PBE gives Pb2GeSiO8 (space group Pmmm) (on the lattice of Sn2GeSiO8) a mean distance to the closest neighbouring atom of 1.867 Å and an average of the 6 shortest interatomic distances from the Pb site of 2.109 Å.